Calculated properties

According to r²SCAN, SnSi6C7 [R3m] (-1% biaxial strain in the (0001) plane) has a theoretical smallest direct gap of 2.622 eV.
At the GGA-PBE level, BaSrPb₂O₆ [P4/mmm, no. 123] (remark: without LO-TO splitting) shows a highest-frequency Γ mode without LO–TO splitting of 600 cm-1.
According to GFN1-xTB (tight binding), InAl₅P₆ [Cm, no. 8] (-1% uniaxial strain parallel to [010]) has a total energy per atom referenced to zero strain of 0.653 meV/atom and a uniaxial stress (tension positive) of -0.947 GPa.
At the GGA-PBEsol level, TiMo [R3̄m, no. 166] (pressure: 1.5 GPa) shows an average DOS within approximately ±0.2 eV of the Fermi level of 1.259 states/eV per atom and an average Fermi velocity of 4.264 10⁵ m/s.
According to GGA-PBE, PbSi₃C₂Ge₂ [P3m1, no. 156] has a cell volume per atom of 16.8 Å³/atom.
At the GGA-PBEsol level, face-centered cubic rhodium metal shows a bulk modulus B0 of 297 GPa. Experiment gives it a bulk modulus of 271.96 GPa.
According to GGA-PBE, a 2D sheet of germanium has a WF of 4.68 eV.
According to GGA-PBE, Pr₁₂Ni₆Pb [Im3̄, no. 204] has a cell volume per atom of 27.6 Å³/atom.
At the GGA-PBE level, InAl2 [I4/mmm] (at 4 GPa) shows an average Fermi velocity of 12.59 10⁵ m/s.
At the GGA-PBE level, RbScF₄ [P4/mbm, no. 127] (at the lattice parameters of RbAlF₄) (remark: without LO-TO splitting) shows a highest-frequency Γ mode without LO–TO splitting of 668 cm-1.
According to revPBE, TiBiSc₂O₆ [R3, no. 146] (remark: doubtful: it includes the strain energy of another functional's geometry) has a formation energy of -2.54 eV atom⁻¹.
According to PBE0@PBE, Mg₂ZnO₃ [I4/mmm, no. 139] (-1.6% uniaxial strain parallel to [100]) has a theoretical smallest direct gap of 5.781 eV.
At the HSE06@PBE level, B₃NP₂ [P3m1, no. 156] (-0.75% uniaxial strain parallel to [112̄0]) shows a theoretical band gap of 1.19 eV.
According to r²SCAN, Sc2GaAlO6 [P-6m2] (-1% biaxial strain in the (0001) plane) has a hole conductivity effective mass (directional harmonic mean) of 1.188 mₑ.
At the GGA-PBE level, Mg₂VIr₅C₂ [P4/mbm, no. 127] shows a unit-cell parameter a of 9.477 Å and a unit-cell parameter c of 2.927 Å.
At the PBE+U level, BaVF₇ [P2₁/m, no. 11] shows a unit-cell parameter a of 5.020 Å, a unit cell dimension b of 7.475 Å, a unit-cell parameter c of 6.955 Å and an interaxial angle β in the conventional cell of 94.80 degrees.
At the GGA-PBE level, kesterite CZTSe [I4̄, no. 82] (+1% isotropic strain within the (001) plane) shows a total energy per atom referenced to zero strain of 0.937 meV/atom and a mean in-plane normal stress in the tension-positive convention of 0.648 GPa.
According to DFT-LDA, MoVTe2Se2 [P3m1] (+1.5% biaxial strain in the (0001) plane, other dimensions held) has a theoretical band gap of 0.00 eV.
According to GFN1-xTB (tight binding), platinum(II) sulfide [P4₂/mmc, no. 131] (+0.75% isotropic strain within the (001) plane) (remark: doubtful: it relaxed to a cell whose proportions differ from the given one's by over 8%) has a total energy per atom referenced to zero strain of 0.500 meV/atom and a mean in-plane normal stress in the tension-positive convention of 0.597 GPa.
At the GGA-PBE level, orthorhombic lanthanum indate shows a distance from In to its farthest first-shell neighbor of 2.219 Å.
At the DFT-LDA level, PtNiSi₂ [Pmc2₁, no. 26] (-1% isotropic strain within the (010) plane) shows a cell volume per atom of 13.0 Å³/atom.
At the DFT-LDA level, a sheet of InSbSTe2 (remark: doubtful) shows a VBM depth below vacuum of 6.08 eV.
According to GGA-PBEsol, paraelectric LiNbO3 [R-3c] (at 4 GPa) has an electron effective mass m* of 0.59 mₑ.
According to DFT-LDA, Ge3Si3N8 [Pm] (-0.75% uniaxial strain along [010]) has a theoretical smallest direct gap of 3.491 eV.
At the GGA-PBEsol level, ZrMo₅N₆ [C2/m, no. 12] (+2% isotropic strain within the (010) plane) shows an average DOS within approximately ±0.4 eV of the Fermi level of 0.419 states/eV per atom, a total energy per atom referenced to zero strain of 17.75 meV/atom and a mean in-plane normal stress in the tension-positive convention of 13.84 GPa.
At the rSCAN level, Pb₂TiSnO₆ [I4mm, no. 107] (-0.8% isotropic strain within the (001) plane) shows a theoretical smallest direct gap of 3.031 eV.
At the HSE06@PBE level, alpha-quartz silica [P3₂21, no. 154] shows a theoretical band gap of 7.67 eV. In experiments on it, the band gap is 9.0 eV (quartz, approximate).
According to AM05, TaCoCr [P3m1, no. 156] (remark: doubtful: it includes the strain energy of another functional's geometry) has a formation energy of 0.24 eV atom⁻¹.
According to r²SCAN, B11 TiAg [P4/nmm, no. 129] has an average DOS within approximately ±0.2 eV of the Fermi level of 0.435 states/eV per atom.
At the GGA-PBEsol level, Ge₃Si₇ [R3m, no. 160] (+1% isotropic strain within the (0001) plane) shows a total energy per atom referenced to zero strain of 2.631 meV/atom and a mean in-plane normal stress in the tension-positive convention of 1.979 GPa.
At the GGA-PBEsol level, Pb₄SSe₂Te [Cm, no. 8] (+1.5% isotropic strain within the (100) plane) shows a cell volume per atom of 29.2 Å³/atom.
At the PBE0@PBE level, InB₂N₃ [Cmc2₁, no. 36] (+0.75% isotropic strain within the (100) plane) shows a theoretical smallest direct gap of 2.567 eV.